HISS predicts that substitutional aluminum (Al_In) with additional hydrogen near the a-HfO2/a-In2O3 heterointerface (3.0 Å into the a-In2O3 from interface 1) (remark: one site in one model; a metastable level in HSE06; the glass itself may hold the carrier; the same calculation in HSE06 missed its lab check) has a transition level above valence band of amorphous In2O3 (+3/+2) of 2.69 eV.